First-principles data

Compound; Theory; Remark; Energy of the singlet relative to the triplet [kJ/mol]
gaseous Mo(GeH3O)(OH)Cl2; r2SCAN-D4//ωB97X-D3(BJ); the singlet is spin-contaminated, so the true gap may be twice this; 40.7
gaseous Mo(SiCl3)I3; ωB97M-V//ωB97X-D3(BJ); the singlet is spin-contaminated, so the true gap may be twice this; 36.8
gaseous RuH(OH)Cl4; PW6B95-D3(BJ)//ωB97X-V; "the singlet is spin-contaminated, so the true gap may be twice this; a structure keeps a stray imaginary mode; spin-contaminated; a species has a lower, rearranged form"; 6.3